Calculated properties

Formula; Case; Theory; Remark; Result
silanol-terminated SiO2 (α-cristobalite, (101) face) with 4.9 single ≡Si–OH sites per nm²; "surface O atom (bonded to H and Si, and to Hf of the adsorbate; 0.1 Å above the adsorbate-free surface's top heavy atom) beside the adsorbed product of the step Ge-O-H* + Hf(NMe2)4 → Ge-O-Hf(NMe2)3* + HNMe2 (earlier: GeCl4 binds at O-H and loses Cl as HCl, then H2O replaces the grafted group's Cl with OH, releasing HCl (three times)), adsorbate coverage of 0.61 per nm²"; r²SCAN ΔSCF on r²SCAN+rVV10 geometries; "its lab check passed, but had no case like this; the product may have lower forms"; "oxygen 1s ionisation energy referred to the adsorbate-free surface's vacuum level after calibration against a single measured line 538.92 eV; O 1s BE shift from the substrate signal 0.95 eV; O 1s CLS in the initial-state approximation, relative to the substrate peak 0.87 eV; O 1s core-level shift from the substrate line (final-state part only) 0.08 eV"
a-HfO2 with OH coverage of 6.7 nm⁻²; "surface O atom (bonded to S of the adsorbate; accepting an H bond from O; 0.9 Å above the adsorbate-free surface's top heavy atom) beside reacted SOCl2 (split into ClO2S (with O from the slab, on Hf) and Cl (on Hf)), adsorbate coverage of 0.84 per nm²"; PBEsol ΔSCF on r²SCAN+rVV10 geometries; "its lab check passed, but had no case like this; one small patch, and a learned potential made the glass; other products may be lower"; "oxygen 1s ionisation energy referred to the adsorbate-free surface's vacuum level after calibration against a single measured line 536.37 eV; O 1s BE shift from the substrate signal 1.86 eV"
a-Al2O3 with OH coverage of 7.2 nm⁻²; "surface O atom (bonded to 3 Al; 3.3 Å below the adsorbate-free surface's top heavy atom) beside reacted Ta(NMe2)5 (turned into C10H31N5Ta (with H from the slab, on O)), adsorbate coverage of 0.45 per nm²"; HSE06 ΔSCF on r²SCAN+rVV10 geometries; "its lab check passed, but had no case like this; one small patch, and a learned potential made the glass; the surface is metastable, as it has a lower form; other products may be lower"; "oxygen 1s ionisation energy referred to the adsorbate-free surface's vacuum level after calibration against a single measured line 536.56 eV; O 1s BE shift from the substrate signal 0.57 eV"